r²SCAN run on monoclinic ordered CdGeP₁.₅Sb₀.₅ [C2] finished: calculated lowest direct band-gap energy E_dir = 0.655 eV
PBEsol run on tetragonal Ti₃Zn₂Ge [P4/mmm] finished: S-wave velocity of the polycrystalline material = 2.714 km s⁻¹, Debye temperature (elastic) = 368.1 K
PET-OMAD-S (machine-learned potential) run on orthorhombic PbLaAuSeTe₂ [Cmcm] finished: formation energy per atom = -0.8 eV atom⁻¹
PET-MAD-S 1.6 (machine-learned potential) run on trigonal Li₂LaAgI₆ [P-3m1] finished: volume per atom = 54 Å³/atom
r²SCAN run on CdPbSe2 [Pmc21] finished: frequency of the lowest Γ-point optical mode (negative values denote imaginary frequencies) = 13.98 cm^-1
vdW-DF3-opt2 run on ZrAuCl6 [P-1], -1% biaxial strain in the (010) plane finished: electronic DOS in a window of about ±0.2 eV centered on the Fermi energy = 0.574 states/eV per atom, energy difference ΔE with respect to the unstrained lattice = 1.126 meV per atom, average in-plane stress (tensile positive) = -0.728 GPa
mBJ run on monoclinic Na₃Ag₂AuC₆ [C2/m] finished: directional harmonic mean hole mass ⟨1/mh*⟩⁻¹ = 1.039 m_e
AM05 run on hexagonal Zr₆Zn₂P [P-62m] finished: electronic DOS in a window of about ±0.2 eV centered on the Fermi energy = 1.274 states/eV per atom